## Cd2SSe (space group No. 8), Cm ordered phase, 50% dissimilar pairs
DFT-PBEsol results
ΔE relative to the Cm ordered structure (44% unlike pairs): -1.044 meV atom⁻¹

## In3As2Sb (space group No. 8), Cm ordered phase, 50% dissimilar pairs
AM05 results
remark: doubtful: it includes the strain energy of another functional's geometry
ΔE relative to the Cm ordered structure (44% unlike pairs): -3.784 meV atom⁻¹